First-principles data

compound; system; theory; result
transition state of the first step in aqueous-phase Ge-O cleavage of the SiGe model compound GeH(SiH3)2-OH by H2O; "3 further explicit waters, in pure water, associative path; at this point: Ge-O forms and 2 H transfers"; ωB97M-V/SMD//B3LYP-D4; "Ge-O Wiberg bond order (bond to the leaving group) 0.40; intrinsic atomic orbital charge on the central Ge 0.43 e; intrinsic atomic orbital charge on the leaving O -0.72 e; Ge-O Wiberg bond order (forming bond) 0.26"
the first intermediate in the aqueous cleavage of the Ge-O bond of Ge(OH)3-OGe(OH)3 (a cluster model of GeO2) by acid hydrolysis with H3O⁺; "6 further explicit waters, etchant at 1 mol/L, associative path; at this point: adduct"; ωB97M-V/SMD//B3LYP-D4; "Ge-O Wiberg bond order (bond to the leaving group) 0.71; intrinsic atomic orbital charge on the central Ge 1.75 e; intrinsic atomic orbital charge on the leaving O -0.93 e"